Simulation summary

crystal, system, theory, remark, Bader charge of the Zn atom [e], total Bader charge of the ligands [e], outward displacement of the Zn atom [Å], length of the Zn atom's shortest bond to the surface [Å], number of the Zn atom's remaining bonds to the surface
(100) crystal face of the δ form of ZnCl2, "top Zn atom (originally bonded to 4 Cl) carrying 2 NMe3, 1.82 nm² cell", r2SCAN+rVV10, a state may be metastable; includes a rearrangement of the surface, 1.18, 0.30, 1.96, 2.26, 2
fluorinated w-ZnO(10-10) (11.9 F/nm²), "top Zn atom (originally bonded to 4 F and 1 O) carrying 2 I (the surface has 2 F fewer), 1.34 nm² cell", r2SCAN+rVV10, "a state may be metastable; the surface is metastable, as it has a lower form", 1.09, -0.80, 1.39, 1.97, 2
ZnF2(110) facet, "top Zn atom (originally bonded to 5 F) carrying 2 I (the surface has 2 F fewer), 1.65 nm² cell", r2SCAN+rVV10, a state may be metastable, 1.34, -0.76, 0.15, 1.99, 4